First-principles data

Sb replacing Si near the interface of Si₄O₅N₂ on Si(001), 1.2 Å into the amorphous Si4O5N2 from interface 2, at a site bonded to 1 N + 3 O | DFT (r2SCAN) (remark: one site in one model; not converged with the cell's size; the same calculation in HSE06 missed its lab check) | trap energy E_T − E_V for the +1/0 transition, referenced to the Si valence band: 0.52 eV | trap energy E_T − E_V for the 0/-1 transition, referenced to the Si valence band: 0.74 eV